First-principles data

| crystal | space group | case | method | remark | result |
|---|---|---|---|---|---|
| WMoTe4 | P21/m | Ta substituting for W, 1 in 4 | rVV10 | - | substitution energy -0.8 eV |
| trigonal GeSSe | P3m1 | isolated sheet, 1 layer thick | HSE06 | doubtful | ionization potential 6.1 eV |